Simulation summary

Crystal, Space group, Case, Theory, Result
MgLa2SiO6, R-3, -, r²SCAN, average La vibrational frequency ωav 135 1/cm; average Mg vibrational frequency ωav 377 1/cm; average Si vibrational frequency ωav 492 1/cm; average O vibrational frequency ωav 442 1/cm
LiTl2CuSe4, I-4, at 300 K, r²SCAN+rVV10, a-axis phonon thermal conductivity κph 2.9 W m-1 K-1; b-axis lattice thermal conductivity 2.9 W m-1 K-1; c-axis lattice thermal conductivity 2.6 W m-1 K-1
Sr6Bi2O11, P1, -, r²SCAN, formation energy per atom -2.38 eV atom⁻¹
ordered Mg0.5Cd0.5Te, Pmc21, -, r²SCAN+rVV10 and r²SCAN, C11 58.9 GPa; C12 33.9 GPa; C13 28.3 GPa; C22 57.4 GPa; C23 27.7 GPa; C33 67.7 GPa
Al2InAg3Se6, I-4, holes, HSE06+SOC, thermoelectric power (TEP) at 600 K with doping of 1e+18 per cubic centimetre 643 μV K⁻¹; thermoelectric power (TEP) at 600 K with doping of 1e+19 per cubic centimetre 446 μV K⁻¹; thermoelectric power (TEP) at 600 K with doping of 1e+20 per cubic centimetre 259 μV K⁻¹; thermoelectric power (TEP) at 600 K with doping of 1e+21 per cubic centimetre 109 μV K⁻¹
Bi2AcLi2Na, P-3m1, at 600 K, r²SCAN+rVV10, 50% thermal conductivity accumulation frequency 36 1/cm; 90% thermal conductivity accumulation frequency 62 1/cm
SrZrP2O8, P-1, at 600 K, r²SCAN, a-axis phonon thermal conductivity κph 1.5 W m-1 K-1; b-axis lattice thermal conductivity 1.1 W m-1 K-1; c-axis lattice thermal conductivity 1.1 W m-1 K-1
HgLiPO4, P-421m, -, HSE06, electronic dielectric constant 3.12; real part of the refractive index 1.77; optical anisotropy Δn 0.134; reflectance in the transparent region below the gap 0.077; electronic polarizability volume 8.47 Å³ per formula unit
Cr3Nb3C, Fd-3m, -, r²SCAN, vibrational Helmholtz free energy at 50 K 50 meV atom⁻¹; vibrational Helmholtz free energy at 100 K 49 meV atom⁻¹; vibrational Helmholtz free energy at 200 K 38 meV atom⁻¹; vibrational Helmholtz free energy at 298 K 18 meV atom⁻¹; vibrational Helmholtz free energy at 600 K -83 meV atom⁻¹; vibrational Helmholtz free energy at 1000 K -275 meV atom⁻¹
YbClF, P4/nmm, electrons, HSE06+SOC, thermoelectric power (TEP) at 900 K with doping of 1e+18 per cubic centimetre -564 μV K⁻¹; thermoelectric power (TEP) at 900 K with doping of 1e+19 per cubic centimetre -368 μV K⁻¹; thermoelectric power (TEP) at 900 K with doping of 1e+20 per cubic centimetre -186 μV K⁻¹
Al2V2O7, C2/c, at 300 K, r²SCAN+U, Λ_median of heat-carrying phonons 10 nm; κ-weighted median phonon speed 3.3 km/s; median τ of heat-carrying phonons 3.1 ps
Na5TaO5, C2/c, -, r²SCAN, frequency of the strongest Raman-active phonon 764 1/cm; area % of the strongest Raman peak 37; Raman scattering efficiency S of the strongest mode 38 ×10⁻⁹ per cm per sr; Raman scattering efficiency integrated over the whole spectrum 100 ×10⁻⁹ per cm per sr; average ion-clamped dielectric constant 2.76